Simulation summary

Task: estimate the r²SCAN result for monoclinic LiIrF₅ (space group C2/c).
Answer: effective mass of holes in the c direction 1.8 mₑ

Task: estimate the r²SCAN+rVV10 result for Rb2AuBr7 (space group I4/mmm).
Answer: electron density-of-states effective mass 1.4 mₑ, effective density of states in the conduction band at 300 K 4e+19 cm⁻³, ΔE to next CB 0.69 eV, valence-band hole effective mass 0.51 mₑ, valence band DOS mass 4.5 mₑ and valence band effective density of states N_v at 300 K 2.4e+20 cm⁻³